Simulation summary

- hexagonal SnCuSc (space group P6₃mc): r²SCAN bulk modulus B 93 GPa
- orthorhombic VFeO₄ (space group Imma): r2SCAN+U n-type DOS effective mass 1.8 mₑ, effective density of states in the conduction band at 300 K 5.9e+19 cm⁻³, energy separation to the next conduction band of the same spin 0.47 eV, hole mass 3.0 mₑ, valence band DOS mass 6.6 mₑ, hole effective density of states (Nv) at 300 K 4.2e+20 cm⁻³
- monoclinic IrRh₂MnS₈ (space group P2/m): r²SCAN orbital-resolved DOS at EF for Mn 3d (eV⁻¹ per Mn atom) 0.66, orbital-resolved DOS at EF for Rh 4d (eV⁻¹ per Rh atom) 0.61, orbital-resolved DOS at EF for Ir 5d (eV⁻¹ per Ir atom) 0.40, orbital-resolved DOS at EF for S 3p (eV⁻¹ per S atom) 0.39
- Ni9Ga2Te (space group P4/mmm): r²SCAN elastic tensor component C11 286 GPa, elastic tensor component C12 139 GPa, elastic tensor component C13 149 GPa, elastic tensor component C33 260 GPa, elastic tensor component C44 98.0 GPa, elastic tensor component C66 95.8 GPa
- TiP4O12 (space group C2/c): r²SCAN elastic tensor component C44 47.2 GPa, elastic tensor component C55 47.6 GPa, elastic tensor component C66 34.4 GPa, elastic tensor component C15 45.7 GPa, elastic tensor component C25 -5.4 GPa, elastic tensor component C35 -0.2 GPa
- cubic Ga₄Ni (space group Im-3m): r²SCAN unscreened Drude ħω_p 8.47 eV, lowest plasmon energy 14.41 eV, Q_LSP (−ε′/ε″) at 633 nm 0.73, solar energy absorption of an opaque layer 21 %, luminous transmittance of a 10 nm thick film 25 %, interband ε2 averaged over 800–2500 nm 28
- Hf6FeCo (space group Amm2): r²SCAN largest sphere-integrated spin magnetic moment 1.59 Bohr magnetons
- K4UNp3S8 (space group R-3m): r2SCAN+rVV10 magnitude of the U spin magnetic moment with spin-orbit coupling 2.37 Bohr magnetons, magnitude of the Np spin magnetic moment with spin-orbit coupling 3.52 Bohr magnetons, total spin magnetization with SOC 14.50 μB per formula unit